At the rMS-RPBEl level, a nickel dopant on a copper site in Au5CuBi (#123) (1-in-4 replacement) (remark: doubtful: it includes the strain energy of another functional's geometry) shows a substitutional energy of 0.5 eV. At the DFT-PBEsol level, a cadmium dopant on a thallium site in PdAgTl2Cl6 (#87) (1-in-6 replacement) shows a substitutional energy of 0.2 eV.